First-principles data

PBE+D3 run on ZnCd3Cl6Br2 in P3m1, trigonal finished: harmonic mean of the directional hole effective masses = 0.987 m0
PBEsol run on HfMn3Fe3Ge6 in P2 finished: net magnetic moment μ = 0.74 Bohr magnetons per atom
PBEsol run on CuPt-type InAlP2, (11-20)-oriented surface, 8.0 Å film finished: electron affinity χ = 4.18 eV
PBEsol run on Th2GaH4 in I4/mcm, tetragonal, Sn replacing Ga (Sn_Ga), 1 in 6 (remark: doubtful: the average over energy may be far from the value at the Fermi level itself, and can even change the other way) finished: electronic DOS in a window of about ±0.4 eV centered on the Fermi energy = 0.285 states/eV per atom